Calculated properties

When a surface Ir atom (bonded to 9 Ir, and to Ru of the adsorbate; level with the adsorbate-free surface's top heavy atom; one of 2 alike) beside reacted RuCp2 (split into C10H8Ru (on Ir) and 2 × H (on Ir)) on clean Ir(111) surface (coverage 0.98 × 10¹⁴ cm⁻²) is calculated with r2SCAN+rVV10 (remark: other products may be lower), the shortest Ir–Ir bond length is 2.68 Å, the longest Ir–Ir bond length is 2.73 Å and the interatomic distance of the Ir-Ru bond (substrate to adsorbate) is 3.14 Å.
We ran rev-vdW-DF2 on CHC adsorbed on the W(110) surface (remark: this method missed its lab check) and found that its formation energy w.r.t. CH4(g) + H2(g) is 0.70 eV.
We ran B2GP-PLYP-D3(BJ)//ωB97X-D3(BJ) on InFBr⁻ formation by electron attachment to gas-phase InF2Br with loss of a neutral fluorine atom (remark: not checked against measurements) and found that its thermodynamic energy threshold E_thr at 0 K is 1.07 eV.
We ran r2SCAN with semicore states on an O atom (bonded to 1 In, 1 Ga and 1 Zn at 1.82 to 2.09 Å) in a-InGaZnO (In:Ga:Zn = 2:2:1) (quenched sample no. 8, free of defects) (remark: such values missed their lab check; a learned potential made the glass) and found that its C_Q(¹⁷O) is 6.08 MHz.